Computed values

| crystal | symmetry | method | result | measured |
|---|---|---|---|---|
| rock-salt MnTe | Fm-3m | r²SCAN+rVV10 | density 6.23 g/cm³; energy above competing phases 45 meV/atom; cohesive energy 3.49 eV/atom | MnTe (P63/mmc): cohesive energy = 585 kJ/mol (heats of formation); MnTe (hexagonal, P63/mmc): density = 6 g/cm³ (298 K) |
| TaNF | P6₃/mmc | r2SCAN meta-GGA | density 9.85 g/cm³; energy above competing phases 114 meV/atom; cohesive energy 6.61 eV/atom; states at Fermi level 0.33 per eV per atom | - |